With r²SCAN+rVV10, we obtain for alpha-Al2O3 (0001) bearing 15.3 bridging OH per nm², with 10.2 OH per nm² replaced by Br (1.37 nm² cell) (remark: a rebuilt layer, which a real surface needn't reach) a vacuum potential energy step change from the unmodified surface, relative to the deep-slab potential of 3.03 eV.

With rev-vdW-DF2, we obtain for an ordered monolayer of the thiol C4H10S (R-SH → RS* + H*, R = butyl, H* on a surface anion) on bare rutile GeO2(110) (4.2 molecules per nm², 3 per cell) (remark: this kind of calculation missed its lab check; sensitive to the slab's thickness; not every molecule is bonded to the surface; protons moved, so the layer isn't quite the equation's product) a monolayer thickness (top atom of the uncoated surface to top atom of the molecules, excluding H) of 5.7 Å.